In3Ga2Al3P8 (Pm), neutral P interstitial, 32-atom cell; BEEF-vdW (remark: doubtful); total magnetic moment per cell: 1 μ_B; maximum atom-resolved spin moment: 0.166 μ_B
AgAlSe2 (Pna21); r²SCAN+SOC; hole conductivity effective mass (directional harmonic mean): 0.498 m₀
Hf2TiNbSi8 (Pm), Sc at the Hf position (Sc_Hf) (site 1 of 2), 1 in 4; DFT (PBEsol); electronic density of states near the Fermi level (within about 0.4 eV): 0.327 states/eV per atom
orthorhombic copper metagermanate, Cd at the Ge position (Cd_Ge), 1 in 6; hybrid DFT (HSE06) (remark: not the ground state); theoretical occupied-unoccupied gap: 1.883 eV; total magnetic moment per cell: 4 μ_B; maximum atom-resolved spin moment: 0.783 μ_B
NaLi3Ti4Ir4Sn4 (P-43m); SCAN+rVV10 (remark: doubtful: it includes the strain energy of another functional's geometry); formation energy: -0.77 eV per atom
WCo2Ni (I4/mmm), (1 0 0) face, 7.2 Å film; EAM (force field); surface energy: 2.14 J m-2
VCo8 (I4/mmm); MEAM (force field); lowest q = 0 optical phonon frequency ν_opt (minus sign if imaginary): 138.9 cm-1
La5Zn2Sn (I4/mcm), neutral La interstitial (La_i), 32-atom cell; AM05; electronic density of states near the Fermi level (within about 0.4 eV): 1.089 states/eV per atom
Ga3AlBAs5 (Cm), (010) surface, 3.9 Å film; mBEEF; CBM depth below vacuum: 3.83 eV
CrPd9Au2 (P4/mmm), In at the Au position (In_Au), 1 in 4; AM05 (remark: not the ground state); spin polarisation near the Fermi level: 21.66 %; maximum atom-resolved spin moment: 3.031 μ_B
Y2Ni6Al3Tl (C2/m); DFT (PBEsol); theoretical energy band gap: 0.00 eV
dimagnesium silicate (P-3m1), Sb at the Si position (Sb_Si), 1 in 6; rMGGAC; total magnetic moment per cell: 1.005 μ_B; maximum atom-resolved spin moment: 0.229 μ_B
V4Ga3Si5 (P1); DFT (r2SCAN) (remark: doubtful: the reference from which the result counts may be unsound); mixing enthalpy with respect to Fddd VGa2 and Fddd VSi2: -30.10 meV per atom
Ru2CoNi3Al6 (P4mm), neutral Al antisite on the Ni site (Al_Ni) (next to 8 Al, 5 Ni and 1 Ru), 48-atom cell, from the pure elements; DFT (PBEsol); ΔEf: 1.60 eV
RhNiZn2 (Fm-3m); vdW-DF3-opt2; V/N: 12.5 Å³ per atom
strontium metasilicate (Pna21); DFT (r2SCAN); formation energy: -3.20 eV per atom [experimental value: SrSiO3 (C2/c): formation enthalpy = -1601 kJ/mol (298 K)]
VPdAu (I4mm), (1 1 0) face, 3.9 Å film; DFT (r2SCAN) (remark: doubtful); work function: 4.61 eV
Fe2Pd8Au (C2/m); DFT (PBEsol); lowest q = 0 optical phonon frequency ν_opt (minus sign if imaginary): 98.52 cm-1
KHSe3 (P-1), (1 0 0) face, 18.9 Å film; PBEsol+D3(BJ); theoretical energy band gap: 0.81 eV
aluminium telluride (I41md), neutral Te vacancy (V_Te) (2-fold site), 40-atom cell, Te-rich; hybrid DFT (HSE06); ΔEf: 2.68 eV
Ta4VCrFe2 (P4/mmm); PET-OMat-S (machine-learned potential); formation energy: -0.12 eV per atom
Pt2Se3 (C2/m), neutral Se interstitial (Se_i), 30-atom cell; r²SCAN-L; electronic density of states near the Fermi level (within about 0.4 eV): 0.280 states/eV per atom
CuMnBiSe3 (P21/m), (0 1 0) face, 3.9 Å film; HISS (remark: not the ground state; doubtful: it includes the strain energy of another functional's geometry); surface energy: 0.15 J m-2
YBi2Cu3O6 (C2/m); DFT (LDA); electron effective mass m*: 1.70 m₀
PtAu (P63/mmc); r²SCAN+SOC; electronic density of states near the Fermi level (within about 0.4 eV): 0.611 states/eV per atom
La2BiFeO6 (R3); PBEsol+U; maximum atom-resolved spin moment: 4.336 μ_B
Sc6WSi7 (C2), middle pair; SevenNet-l3i5 (machine-learned potential); pairwise interaction energy ΔE_int (positive = repulsive): -0.152 eV
CaMnFeSi2 (I-4m2), (1 0 0) face, 7.7 Å film; optB86b-vdW; work function: 4.01 eV
Mg3HgZn2Te6 (P3m1); DFT (r2SCAN); unit-cell parameter a: 4.487 angstrom; lattice constant c: 22.24 angstrom
SrCa5S6 (C2/m), (0 1 0) face, 18.1 Å film; hybrid DFT (HSE06); mean distance to the closest neighbouring atom: 2.799 angstrom; film thickness (nucleus to nucleus): 16.35 angstrom; minimum nearest-neighbour distance: 2.735 angstrom
Sc3SiSe (P21/m), (0 0 1) face, 15.1 Å film; HSE12; theoretical energy band gap: 0.00 eV
YPdAuAg (I-4m2), neutral Y vacancy (V_Y), 32-atom cell; DFT (r2SCAN); electronic density of states near the Fermi level (within about 0.4 eV): 0.411 states/eV per atom